Calculations on diffusion of interstitial Os in NbC (space group Fm-3m) with r2SCAN meta-GGA yield a q_Bader(Os) at the transition state of -0.01 e, a μ(Os) at the transition state of 0 Bohr magnetons, a saddle-point relaxation volume of 24.4 Å^3, a shortest Os–C separation in the transition-state geometry of 1.93 Å and a shortest Os–Nb separation in the transition-state geometry of 2.16 Å.
Calculations on diffusion of interstitial Os in TaC (space group Fm-3m) with r2SCAN meta-GGA yield a q_Bader(Os) at the transition state of -0.17 e, a μ(Os) at the transition state of 0 Bohr magnetons, a saddle-point relaxation volume of 25.8 Å^3, a shortest Os–C separation in the transition-state geometry of 1.93 Å and a shortest Os–Ta separation in the transition-state geometry of 2.16 Å.
Calculations on a substitutional Os impurity at the Ni site in NiSi (space group Pnma) with r2SCAN meta-GGA yield a net Bader charge of osmium of -1.67 e, a μ(Os) of 0 Bohr magnetons, a relaxation volume of 6.0 Å^3, a closest Os-Si contact of 2.33 Å and a closest Os-Ni contact of 2.68 Å.
Calculations on a substitutional Os impurity at the Nb site in NbB₂ (space group P6/mmm) with r2SCAN meta-GGA yield a net Bader charge of osmium of -0.09 e, a μ(Os) of 0 Bohr magnetons, a relaxation volume of 1.0 Å^3 and a closest Os-B contact of 2.18 Å.
Calculations on vacancy-assisted Os migration in W (space group Pm-3n) (on W's site, paired with a vacancy of W) with r2SCAN meta-GGA yield a q_Bader(Os) at the transition state of -0.90 e, a μ(Os) at the transition state of 0 Bohr magnetons, a saddle-point relaxation volume of -7.1 Å^3 and a shortest Os–W separation in the transition-state geometry of 2.50 Å.
With r2SCAN meta-GGA, we obtain for Os in an interstitial position in WC (space group P-6m2) a net Bader charge of osmium of -0.36 e, a μ(Os) of 0 Bohr magnetons, a relaxation volume of 24.2 Å^3, a closest Os-C contact of 1.84 Å and a closest Os-W contact of 2.34 Å.
Calculations on cleavage through a sheet of Os on Ru sites in the (0001) plane of Ru (space group P63/mmc) (3.95 Os per nm² or 1 per 4 primitive cells of the plane, neutral cell, cut between atomic planes 2.13 Å apart, with Os in the crystal before cleaving) with r2SCAN meta-GGA yield a net Bader charge of osmium of -0.09 e and a closest Os-Ru contact of 2.636 Å.
With r2SCAN meta-GGA, we obtain for a substitutional Os impurity at the W site in WN (space group Pm-3m) a net Bader charge of osmium of 0.73 e, a μ(Os) of 0 Bohr magnetons, a relaxation volume of -1.2 Å^3 and a closest Os-N contact of 2.00 Å.
With r2SCAN meta-GGA, we obtain for Os on Ti's site in RuTi (space group Pm-3m) a net Bader charge of osmium of -0.61 e, a μ(Os) of 0 Bohr magnetons, a relaxation volume of -1.3 Å^3, a closest Os-Ru contact of 2.69 Å and a closest Os-Ti contact of 2.99 Å.